Simulation summary

Q: What does rev-vdW-DF2 give for OC(O)CHCO on the (111) surface of platinum?
A: The smallest bond length between C of the adsorbate and Pt of the surface is 2.02 Å, the smallest bond length between O of the adsorbate and Pt of the surface is 2.04 Å, the d_max(O-C) within the adsorbate is 1.32 Å, the d_max(C-C) within the adsorbate is 1.53 Å and the internal C-H bond length of the adsorbate is 1.10 Å.